First-principles data

When AgBi₂TaS₆ [No. 4] is calculated with r²SCAN+rVV10, the net magnetization is 0.00 Bohr magnetons per atom.

When In2SnO4 [C2/c] is calculated with r²SCAN+rVV10, the net magnetization is 0.00 Bohr magnetons per atom.

When Li₂Zn₃P₂H₂ [No. 164] is calculated with r²SCAN, the net magnetization is 0.00 Bohr magnetons per atom.

When MgZr(SO₄)₃ [No. 161] is calculated with r²SCAN, the net magnetization is 0.00 Bohr magnetons per atom.

We ran HSE06+D3 on Cu₃SnO₅ [No. 1] and found that its net magnetization is 0.00 Bohr magnetons per atom.

We ran r²SCAN on MgSi₃ [No. 63] and found that its net magnetization is 0.00 Bohr magnetons per atom.

When Sr₅V₆O₁₈ [No. 47] is calculated with r²SCAN, the net magnetization is 0.00 Bohr magnetons per atom.

When Sc₆CoSb₂ [No. 189] is calculated with PBEsol, the net magnetization is 0.00 Bohr magnetons per atom.

We ran r²SCAN+U on Co₃MnF₁₂ [No. 15] and found that its net magnetization is 0.00 Bohr magnetons per atom.

We ran HSE06 on BaSnRuO₅ [No. 160] (remark: the magnetic order is undecided) and found that its net magnetization is 0.00 Bohr magnetons per atom.

When MgIn2S4 [Fd-3m] is calculated with r²SCAN, the net magnetization is 0.00 Bohr magnetons per atom.

We ran r²SCAN+rVV10 on MgSiO₂(TeO₃) [No. 2] and found that its net magnetization is 0.00 Bohr magnetons per atom.

When Ca₃Ag₄Si₃ [No. 71] is calculated with r²SCAN, the net magnetization is 0.00 Bohr magnetons per atom.

When Al₅BiP₄ [No. 25] is calculated with r²SCAN+rVV10, the net magnetization is 0.00 Bohr magnetons per atom.

When Li₃LaAs₂ [No. 186] is calculated with r²SCANh, the net magnetization is 0.00 Bohr magnetons per atom.

We ran HSE06 on LiSi2N3 [P61] and found that its net magnetization is 0.00 Bohr magnetons per atom.